Computed values

tetragonal AlCoTi2 [No. 139]
functional: r2SCAN
Ti 3d PDOS per atom integrated over occupied states: 2.9
DOS-weighted average of E − E_F over occupied Ti 3d states: -1.52 eV
Co 3d PDOS per atom integrated over occupied states: 7.9
DOS-weighted average of E − E_F over occupied Co 3d states: -2.32 eV
Al 3p PDOS per atom integrated over occupied states: 2.7
DOS-weighted average of E − E_F over occupied Al 3p states: -2.92 eV

TeO3 [Pna21]
functional: r2SCAN
Te 5s PDOS per atom integrated over occupied states: 0.7
VBM-referenced center of mass of the occupied Te 5s partial DOS: -10.16 eV
Te 5p PDOS per atom integrated over occupied states: 1.3
VBM-referenced center of mass of the occupied Te 5p partial DOS: -5.78 eV
O 2p PDOS per atom integrated over occupied states: 5.0
VBM-referenced center of mass of the occupied O 2p partial DOS: -2.41 eV

orthorhombic Pb2InPt2RhCe3 [No. 38]
functional: r2SCAN
Ce 5d PDOS per atom integrated over occupied states: 2.1
DOS-weighted average of E − E_F over occupied Ce 5d states: -2.54 eV
Ce 4f PDOS per atom integrated over occupied states: 1.2
DOS-weighted average of E − E_F over occupied Ce 4f states: -0.27 eV
Rh 4d PDOS per atom integrated over occupied states: 8.4
DOS-weighted average of E − E_F over occupied Rh 4d states: -2.18 eV

rhombohedral In2Ag7Sr3 [No. 166]
functional: r2SCAN
Ag 4d PDOS per atom integrated over occupied states: 9.9
DOS-weighted average of E − E_F over occupied Ag 4d states: -4.98 eV
In 5s PDOS per atom integrated over occupied states: 1.5
DOS-weighted average of E − E_F over occupied In 5s states: -5.58 eV
In 5p PDOS per atom integrated over occupied states: 2.6
DOS-weighted average of E − E_F over occupied In 5p states: -2.82 eV

trigonal RhPtBaO6 [No. 149]
functional: r2SCAN
O 2p PDOS per atom integrated over occupied states: 4.9
VBM-referenced center of mass of the occupied O 2p partial DOS: -3.50 eV

monoclinic Mg3Tl2Cl8 [No. 12]
functional: r²SCAN+rVV10
Tl 6s PDOS per atom integrated over occupied states: 2.0
VBM-referenced center of mass of the occupied Tl 6s partial DOS: -2.85 eV
Tl 6p PDOS per atom integrated over occupied states: 0.7
Cl 3p PDOS per atom integrated over occupied states: 5.7
VBM-referenced center of mass of the occupied Cl 3p partial DOS: -2.02 eV

La3Ni7Al2 [R-3m]
functional: r2SCAN
La 5d PDOS per atom integrated over occupied states: 2.5
DOS-weighted average of E − E_F over occupied La 5d states: -2.58 eV
La 4f PDOS per atom integrated over occupied states: 0.2
DOS-weighted average of E − E_F over occupied La 4f states: -1.77 eV
Ni 3d PDOS per atom integrated over occupied states: 8.8
DOS-weighted average of E − E_F over occupied Ni 3d states: -1.95 eV

tetragonal CrMoTa6 [No. 139]
functional: r2SCAN
Ta 5d PDOS per atom integrated over occupied states: 4.0
DOS-weighted average of E − E_F over occupied Ta 5d states: -1.91 eV
Mo 4d PDOS per atom integrated over occupied states: 5.4
DOS-weighted average of E − E_F over occupied Mo 4d states: -2.05 eV
Cr 3d PDOS per atom integrated over occupied states: 5.1
DOS-weighted average of E − E_F over occupied Cr 3d states: -1.62 eV

orthorhombic C5H5NO5S [No. 19]
functional: r²SCAN+rVV10
C 2p PDOS per atom integrated over occupied states: 2.5
VBM-referenced center of mass of the occupied C 2p partial DOS: -5.23 eV
H 1s PDOS per atom integrated over occupied states: 0.7
VBM-referenced center of mass of the occupied H 1s partial DOS: -5.40 eV
O 2p PDOS per atom integrated over occupied states: 4.6
VBM-referenced center of mass of the occupied O 2p partial DOS: -3.38 eV

orthorhombic Ag6ZrHf [No. 25]
functional: r2SCAN
Hf 5d PDOS per atom integrated over occupied states: 3.2
DOS-weighted average of E − E_F over occupied Hf 5d states: -2.40 eV
Zr 4d PDOS per atom integrated over occupied states: 3.2
DOS-weighted average of E − E_F over occupied Zr 4d states: -2.20 eV
Ag 4d PDOS per atom integrated over occupied states: 9.7
DOS-weighted average of E − E_F over occupied Ag 4d states: -5.31 eV

rhombohedral LaCaTe2 [No. 166]
functional: r²SCAN+rVV10
La 5d PDOS per atom integrated over occupied states: 2.2
La 4f PDOS per atom integrated over occupied states: 0.2
DOS-weighted average of E − E_F over occupied La 4f states: -2.45 eV
Te 5s PDOS per atom integrated over occupied states: 1.7
DOS-weighted average of E − E_F over occupied Te 5s states: -12.23 eV
Te 5p PDOS per atom integrated over occupied states: 4.8

rhombohedral UCuBi2S6 [No. 146]
functional: r²SCAN+rVV10
U 5f PDOS per atom integrated over occupied states: 2.8
VBM-referenced center of mass of the occupied U 5f partial DOS: -0.82 eV
S 3p PDOS per atom integrated over occupied states: 4.6
VBM-referenced center of mass of the occupied S 3p partial DOS: -2.45 eV

monoclinic PtNi8P2 [No. 8]
functional: r2SCAN
Ni 3d PDOS per atom integrated over occupied states: 8.9
DOS-weighted average of E − E_F over occupied Ni 3d states: -2.04 eV
Pt 5d PDOS per atom integrated over occupied states: 9.1
DOS-weighted average of E − E_F over occupied Pt 5d states: -3.62 eV
P 3p PDOS per atom integrated over occupied states: 3.7
DOS-weighted average of E − E_F over occupied P 3p states: -5.90 eV

monoclinic AlPd4Ti [No. 12]
functional: r2SCAN
Ti 3d PDOS per atom integrated over occupied states: 2.7
DOS-weighted average of E − E_F over occupied Ti 3d states: -2.68 eV
Pd 4d PDOS per atom integrated over occupied states: 9.3
DOS-weighted average of E − E_F over occupied Pd 4d states: -3.39 eV
Al 3p PDOS per atom integrated over occupied states: 2.2
DOS-weighted average of E − E_F over occupied Al 3p states: -3.82 eV

Ba2CdAs2 [Cmc21]
functional: r²SCAN+rVV10
As 4p PDOS per atom integrated over occupied states: 4.8
VBM-referenced center of mass of the occupied As 4p partial DOS: -1.39 eV

tetragonal Fe4MnTi3 [No. 123]
functional: r2SCAN
Ti 3d PDOS per atom integrated over occupied states: 2.9
DOS-weighted average of E − E_F over occupied Ti 3d states: -1.89 eV
Mn 3d PDOS per atom integrated over occupied states: 5.8
DOS-weighted average of E − E_F over occupied Mn 3d states: -2.13 eV
Fe 3d PDOS per atom integrated over occupied states: 6.8
DOS-weighted average of E − E_F over occupied Fe 3d states: -2.23 eV

Ba5PdN [C2/c]
functional: r2SCAN
Ba 5p PDOS per atom integrated over occupied states: 6.0
DOS-weighted average of E − E_F over occupied Ba 5p states: -14.27 eV
Pd 4d PDOS per atom integrated over occupied states: 9.7
DOS-weighted average of E − E_F over occupied Pd 4d states: -2.78 eV
N 2p PDOS per atom integrated over occupied states: 4.7
DOS-weighted average of E − E_F over occupied N 2p states: -1.97 eV

rhombohedral InAuPdBa [No. 160]
functional: r2SCAN
Ba 5p PDOS per atom integrated over occupied states: 6.0
DOS-weighted average of E − E_F over occupied Ba 5p states: -14.00 eV
Pd 4d PDOS per atom integrated over occupied states: 9.5
DOS-weighted average of E − E_F over occupied Pd 4d states: -2.79 eV
Au 5d PDOS per atom integrated over occupied states: 9.7
DOS-weighted average of E − E_F over occupied Au 5d states: -4.82 eV

orthorhombic GaCl2F [No. 52]
functional: r²SCAN+rVV10
F 2p PDOS per atom integrated over occupied states: 5.5
VBM-referenced center of mass of the occupied F 2p partial DOS: -4.40 eV

monoclinic Al2Pd4Ti3 [No. 12]
functional: r2SCAN
Ti 3d PDOS per atom integrated over occupied states: 2.8
DOS-weighted average of E − E_F over occupied Ti 3d states: -2.01 eV
Pd 4d PDOS per atom integrated over occupied states: 9.2
DOS-weighted average of E − E_F over occupied Pd 4d states: -3.97 eV
Al 3p PDOS per atom integrated over occupied states: 2.5
DOS-weighted average of E − E_F over occupied Al 3p states: -3.19 eV

rhombohedral MgBiO3 [No. 146]
functional: r2SCAN
Bi 6s PDOS per atom integrated over occupied states: 1.4
VBM-referenced center of mass of the occupied Bi 6s partial DOS: -9.12 eV
Bi 6p PDOS per atom integrated over occupied states: 1.2
VBM-referenced center of mass of the occupied Bi 6p partial DOS: -4.51 eV
O 2p PDOS per atom integrated over occupied states: 5.1
VBM-referenced center of mass of the occupied O 2p partial DOS: -2.92 eV

cubic Nb3TiBa4O12 [No. 229]
functional: r²SCAN+U
O 2p PDOS per atom integrated over occupied states: 5.0
DOS-weighted average of E − E_F over occupied O 2p states: -5.43 eV

orthorhombic FeTb3B7 [No. 63]
functional: r2SCAN
Tb 5d PDOS per atom integrated over occupied states: 2.1
DOS-weighted average of E − E_F over occupied Tb 5d states: -3.31 eV
Fe 3d PDOS per atom integrated over occupied states: 6.7
DOS-weighted average of E − E_F over occupied Fe 3d states: -2.11 eV
B 2p PDOS per atom integrated over occupied states: 2.4
DOS-weighted average of E − E_F over occupied B 2p states: -3.90 eV

monoclinic C2H2KN5O2 [No. 14]
functional: r²SCAN+rVV10
N 2p PDOS per atom integrated over occupied states: 3.1
VBM-referenced center of mass of the occupied N 2p partial DOS: -4.27 eV
H 1s PDOS per atom integrated over occupied states: 0.7
VBM-referenced center of mass of the occupied H 1s partial DOS: -6.64 eV

La3Au9Ga2 [Immm]
functional: r2SCAN
Ga 4s PDOS per atom integrated over occupied states: 1.4
DOS-weighted average of E − E_F over occupied Ga 4s states: -6.35 eV
Ga 4p PDOS per atom integrated over occupied states: 2.4
DOS-weighted average of E − E_F over occupied Ga 4p states: -3.45 eV

tetragonal TaPtCuO6 [No. 102]
functional: r²SCAN+U
O 2p PDOS per atom integrated over occupied states: 4.9
DOS-weighted average of E − E_F over occupied O 2p states: -3.58 eV

triclinic PbH2F14As2 [No. 2]
functional: r²SCAN+rVV10
Pb 6s PDOS per atom integrated over occupied states: 1.9
VBM-referenced center of mass of the occupied Pb 6s partial DOS: -3.36 eV
Pb 6p PDOS per atom integrated over occupied states: 0.6
VBM-referenced center of mass of the occupied Pb 6p partial DOS: -3.33 eV
As 4s PDOS per atom integrated over occupied states: 0.6
VBM-referenced center of mass of the occupied As 4s partial DOS: -8.92 eV

Fr2TlAlCl6 [Fm-3m]
functional: r²SCAN+rVV10
Tl 6s PDOS per atom integrated over occupied states: 1.9
VBM-referenced center of mass of the occupied Tl 6s partial DOS: -2.75 eV
Tl 6p PDOS per atom integrated over occupied states: 0.8
Al 3p PDOS per atom integrated over occupied states: 1.6
Cl 3p PDOS per atom integrated over occupied states: 5.6
VBM-referenced center of mass of the occupied Cl 3p partial DOS: -1.75 eV

tetragonal Pt14PdMo [No. 123]
functional: r2SCAN
Mo 4d PDOS per atom integrated over occupied states: 5.0
DOS-weighted average of E − E_F over occupied Mo 4d states: -3.55 eV
Pd 4d PDOS per atom integrated over occupied states: 9.2
DOS-weighted average of E − E_F over occupied Pd 4d states: -2.89 eV
Pt 5d PDOS per atom integrated over occupied states: 8.9
DOS-weighted average of E − E_F over occupied Pt 5d states: -3.48 eV

orthorhombic Ta5Si [No. 65]
functional: r2SCAN
Ta 5d PDOS per atom integrated over occupied states: 4.0
DOS-weighted average of E − E_F over occupied Ta 5d states: -1.98 eV
Si 3p PDOS per atom integrated over occupied states: 3.0
DOS-weighted average of E − E_F over occupied Si 3p states: -3.62 eV

GdOs2Si2 [I4/mmm]
functional: r2SCAN
Si 3p PDOS per atom integrated over occupied states: 2.8
DOS-weighted average of E − E_F over occupied Si 3p states: -3.95 eV

orthorhombic AlPd2Ca6 [No. 71]
functional: r2SCAN
Pd 4d PDOS per atom integrated over occupied states: 9.7
DOS-weighted average of E − E_F over occupied Pd 4d states: -3.05 eV
Al 3p PDOS per atom integrated over occupied states: 3.3
DOS-weighted average of E − E_F over occupied Al 3p states: -1.29 eV